First-principles data

Crystal; Symmetry; Case; Theory; Remark; Result
ordered CoGa0.5Al0.5; P4/mmm; (110) surface plane, 4.1 Å film; LDA; -; electronic density of states near the Fermi level (within about 0.2 eV) 1.503 states/eV per atom
ordered W0.5Mo0.5N; Imm2; (100) surface plane, 7.1 Å film; rev-vdW-DF2; -; electronic density of states near the Fermi level (within about 0.2 eV) 0.638 states/eV per atom
B2 WMo; Pm-3m; (110) surface, 9.0 Å film; PBE; -; electronic density of states near the Fermi level (within about 0.2 eV) 0.879 states/eV per atom
Fe2CoNi; Cmcm; (001) surface plane, 6.2 Å film; PBEsol; -; "electronic density of states near the Fermi level (within about 0.2 eV) 0.928 states/eV per atom; spin polarisation of the electronic states near the Fermi level -62.01 %; largest local spin magnetic moment μ_spin 2.924 Bohr magnetons"
ordered Cs0.5Rb0.5; P4/mmm; -; PBE; -; electronic density of states near the Fermi level (within about 0.2 eV) 0.985 states/eV per atom
ZrTiN2; Pmmn; (100) surface, 4.6 Å film; revPBE; -; electronic density of states near the Fermi level (within about 0.2 eV) 0.505 states/eV per atom
CuAu-I-type NiMn; -; (110) surface plane, 10.2 Å film; PBE; -; "electronic density of states near the Fermi level (within about 0.2 eV) 0.666 states/eV per atom; spin polarisation of the electronic states near the Fermi level -37.97 %; largest local spin magnetic moment μ_spin 3.757 Bohr magnetons"
YCu2Ge2; I4/mmm; (100) surface, 6.0 Å film; PBEsol; -; electronic density of states near the Fermi level (within about 0.2 eV) 0.561 states/eV per atom
SnP; I4mm; (110) surface, 8.1 Å film; LDA; doubtful; electronic density of states near the Fermi level (within about 0.2 eV) 0.565 states/eV per atom
CaPd2Ge2; I4/mmm; (100) surface plane, 4.4 Å film; optB88-vdW; -; electronic density of states near the Fermi level (within about 0.2 eV) 0.659 states/eV per atom
Ru2PtNi; P4mm; -; r2SCAN; -; "electronic density of states near the Fermi level (within about 0.2 eV) 1.206 states/eV per atom; Fermi velocity averaged over the Fermi surface 3.842 10⁵ m/s"
4H hexagonal Ag; -; -; SCC-DFTB (tight binding); -; "electronic density of states near the Fermi level (within about 0.2 eV) 0.347 states/eV per atom; Fermi velocity averaged over the Fermi surface 11.40 10⁵ m/s"
rock-salt NbC; Fm-3m; -; PBEsol; -; "electronic density of states near the Fermi level (within about 0.2 eV) 0.362 states/eV per atom; Fermi velocity averaged over the Fermi surface 8.192 10⁵ m/s"
Co2NiSi6; I4/mmm; (100) surface plane, 5.6 Å film; r²SCAN+rVV10; -; electronic density of states near the Fermi level (within about 0.2 eV) 0.401 states/eV per atom
GeSiCSn; P3m1; -; PBEsol+D3; -; electronic density of states near the Fermi level (within about 0.2 eV) 0.070 states/eV per atom
W2Ag; P-3m1; -; PBE; -; "electronic density of states near the Fermi level (within about 0.2 eV) 0.796 states/eV per atom; Fermi velocity averaged over the Fermi surface 4.178 10⁵ m/s"